Calculated properties

r2SCAN, harmonic predicts that Ti$_{5}$Be$_{2}$B$_{8}$ (Amm2, orthorhombic) (element: Ti) has a r2SCAN rms vibrational amplitude of Ti per Cartesian direction at 298 K of 0.048 angstrom.